Simulation summary

Calculations on GaAl3B2As6 (space group Cm, no. 8) (-1.5% biaxial strain in the (001) plane) with HSEsol yield a theoretical minimum direct band gap of 1.025 eV.

Calculations on a 2D sheet of Zr2VWSe8 (on the lattice of Zr2VWS8) with LDA (remark: doubtful) yield a maximum site-projected spin moment of 0.750 μB.

With PBE, we obtain for a 2D sheet of CdCl2 an EA of 4.15 eV.

Calculations on ordered Ta0.8Nb0.2C (space group R-3m, no. 166) (-1% uniaxial strain along [0001]) with PBE yield an average transverse strain of 0.275 %.